Computed values

Crystal & Case & Functional & Remark & Iridium 4f7/2 electron binding energy below the Fermi level after calibration against a single experimental peak [eV] & Ir 4f7/2 BE shift from the substrate signal [eV] & Initial-state component of the Ir 4f7/2 binding energy shift with respect to the substrate line [eV] & Final-state (screening) contribution to the Ir 4f7/2 binding energy shift from the substrate line [eV] \\
\hline
bare Ir(111) surface & surface Ir atom (bonded to 9 Ir, and to C of the adsorbate; 0.1 Å above the adsorbate-free surface's top heavy atom) beside intact adsorbed hexafluoroacetylacetone (enol), areal coverage of 0.98 per square nanometer & r²SCAN ΔSCF on r²SCAN+rVV10 geometries & its lab check passed, but had no case like this & 60.44 & -0.37 & -0.50 & 0.13 \\